rock salt NaH, neutral vacancy on the hydrogen sublattice, 32-atom cell, H-rich by PBE (remark: doubtful: it includes the strain energy of another functional's geometry) → defect formation enthalpy ΔHf 1.14 eV
2H-AlN by HSE06@PBE → calculated max. energy gap near EF 5.616 eV, calculated energy separation between the highest filled and lowest empty states 5.616 eV [measured: band gap 6.2 eV (wurtzite, 298 K)]
Bi2BrI3Cl2, sheet by PBEsol → nearest-neighbor distance averaged over all atoms 2.865 Å, thickness between the outermost atoms 3.734 Å, a 7.169 Å, unit-cell parameter b 7.379 Å, average bond length from I to its 2 closest atoms 3.060 Å, average bond length from Cl to its 2 closest atoms 2.739 Å
4H-SnS2 in #186 by PBE+D3 → calculated direct gap Eg,dir 1.572 eV [measured: SnS2 (CdI2 type, P-3m1): smallest direct gap 2.88 eV (single crystal, forbidden direct transitions, optical absorption)]
orthorhombic Nb2WVO8 (niobium tungsten vanadium oxide) in #35 by HSE06 (remark: not the ground state) → max. atomic spin moment ms 1.475 μ_B
Fe3Ag in Pm-3m, neutral Fe-on-Ag antisite, 32-atom cell, Fe-rich by PBEsol → defect formation enthalpy ΔHf 0.84 eV
Ga4AlSb5 in Cm, Se substituting for Sb (site 3 of 5), 1 in 15 by PBEsol → a 7.545 Å, unit-cell parameter b 4.348 Å, c 17.68 Å, mean dopant–neighbour distance over the 4 closest atoms 2.612 Å, change in average atomic volume 0.100 %
hexagonal TaPbSe2 (tantalum lead selenide) in #187, tungsten on the tantalum site, 25% W by PBE → electronic density of states near the Fermi level (within about 0.4 eV) 0.268 states/eV per atom
rhombohedral CrSiTe3 in #148, two-dimensional structure, 1 layer by rev-vdW-DF2 → ionization energy 5.13 eV
GeGa2Te4 in R3m by LDA (remark: doubtful: it includes the strain energy of another functional's geometry) → heat of formation -0.17 eV/atom
TiPtSe3Te, iodine on the tellurium site in a sheet, 1 in 6 by PBEsol → electronic density of states near the Fermi level (within about 0.4 eV) 0.224 states/eV per atom
rhombohedral TiTaCN in #160, (11-20) facet, 6.1 Å film by PBE → electron work function 3.85 eV